Compound & System & Theory & Remark & Result \\
\hline
Cl-covered Si(001)-2×1, strained by −1.5% in its plane & reaction H2(g) + Cl* → H* + HCl(g) (exchange with a surface group; the two bonds swap partners) at a surface Si atom, 2.29 nm² cell & ωB97M-V//r2SCAN+rVV10 with a CCSD(T) cluster correction & not checked against measurements & E_ads before reaction (negative = bound) -0.04 eV; net reaction energy including product desorption, from separated reactants to separated products 0.69 eV; energy change from separated reactants to products still adsorbed on the surface 0.54 eV; product desorption energy 0.14 eV \\
α-quartz SiO2(0001) with 9.7 geminal silanols per nm² & etch step (*O)SiF3 + HCl(g) → *OH + SiClF3(g) (HCl breaking the last Si-O back bond; once the site has reacted with 1 HF), 1.44 nm² cell & HSE06-D3(BJ)//r2SCAN+rVV10 & not checked against measurements & E_ads before reaction (negative = bound) -0.29 eV; reaction energy ΔE = E(separated products) − E(separated reactants) 0.25 eV; reaction energy with products still adsorbed, relative to the separated reactants -0.15 eV; E_des of the gaseous product 0.40 eV \\
H-covered pseudomorphic Si0.5Ge0.5(001)-2×1 with the in-plane lattice of Si, film strain −2.0% & reaction Si3H8(g) + H* → SiH3* + Si2H6(g) (exchange with a surface group; the molecule's Si atom gives one of its own H atoms to the leaving group, and takes the surface's) at a surface Si atom, periodic surface cell, 2.36 nm² & rev-vdW-DF2//r2SCAN+rVV10 & not checked against measurements; one random arrangement of the alloy & E_ads before reaction (negative = bound) -0.44 eV; net reaction energy including product desorption, from separated reactants to separated products -0.26 eV; energy change from separated reactants to products still adsorbed on the surface -0.45 eV; product desorption energy 0.19 eV \\
clean Ge(001) 2×1 & reaction SiH2Cl2(g) → SiHCl2* + H* (dissociative adsorption) at the two atoms of one dimer (bare Ge and bare Ge), periodic surface cell, 2.56 nm² & r2SCAN+rVV10 & not checked against measurements & E_ads before reaction (negative = bound) -0.44 eV; energy of the product relative to the separated reactants -1.68 eV \\
β-Si3N4(0001) surface with 6.0 NH2/nm² and 6.0 NH/nm² & reaction N-H* + AlMe3 → N-AlMe2* + CH4 (first ligand exchange), periodic surface cell, 1.50 nm² & RPBE//r2SCAN+rVV10 & not checked against measurements & E_ads before reaction (negative = bound) -0.50 eV; net reaction energy including product desorption, from separated reactants to separated products -0.87 eV; overall reaction energy at the best site found, separated reactants to separated products -0.66 eV; energy change from separated reactants to products still adsorbed on the surface -0.71 eV; product desorption energy -0.16 eV \\
hydroxylated m-ZrO2 (-111) surface, bridging OH density 4.5 nm⁻² & etch step *Zr + *OH + HF(g) → *Zr-F + H2O(g) (HF turning OH into H2O), 1.33 nm^2 surface supercell & rev-vdW-DF2//r2SCAN+rVV10 & not checked against measurements & E_ads before reaction (negative = bound) -0.85 eV; reaction energy ΔE = E(separated products) − E(separated reactants) -0.51 eV; reaction energy with products still adsorbed, relative to the separated reactants -1.61 eV; E_des of the gaseous product 1.11 eV \\
a-HfO2 surface, F surface density 6.7 nm⁻² & ligand transfer F* + AlCl(CH3)2 → Cl* + AlF(CH3)2, which hands Cl to a top Hf atom (originally bonded to 5 F and 1 O), 1.19 nm^2 surface supercell & RPBE//r2SCAN+rVV10 & not checked against measurements; one patch of a glass that a learned potential made; the surface is metastable, as it has a lower form & E_ads before reaction (negative = bound) -0.65 eV; reaction energy ΔE = E(separated products) − E(separated reactants) 0.09 eV; reaction energy with products still adsorbed, relative to the separated reactants -0.87 eV; E_des of the gaseous product 0.96 eV \\
otherwise hydrogen-terminated silicon (001)-(2×1) with one carbon atom in the nearest equivalent top site not bonded to the reaction site & reaction Si2H6(g) → SiH3* + SiH3* (dissociative adsorption) at the two atoms of one dimer (bare Si and bare Si), periodic surface cell, 2.36 nm² & HSE06-D3(BJ)//r2SCAN+rVV10 with a ωB97M-V cluster correction & not checked against measurements & E_ads before reaction (negative = bound) -0.53 eV; energy of the product relative to the separated reactants -2.75 eV \\